Calculated properties

compound	space group	system	method	remark	result
NiCu5	P2/m	-	HSE06	-	density of electronic states g(E) within roughly 0.2 eV on either side of the Fermi level 0.269 states/eV per atom
PrAg₇O₁₂	Im3̄, No. 204	-	MS-PBEl	4f levels left out	computed electronic band gap 0.00 eV
BaEu₄Y₄	I4/mmm, No. 139	-	PBEsol	-	total magnetic moment per atom 3.34 μB/atom
ScPd₂Ni	P4/mmm, No. 123	FM state	r²SCAN	-	total magnetic moment per atom 0.10 μB/atom